DFT results

| crystal | symmetry | case | theory | total spin population on the Cr atoms [electrons] | total spin population on the Ga atoms [electrons] | total spin population on the N atoms [electrons] |
|---|---|---|---|---|---|---|
| wurtzite GaN | P6$_3$mc | point defect Cr$_{\mathrm{Ga}}$, q = -1, S = 2, approx. C3v | DD-PBE0 on HSE06 geometries | 3.58 | 0.17 | 0.25 |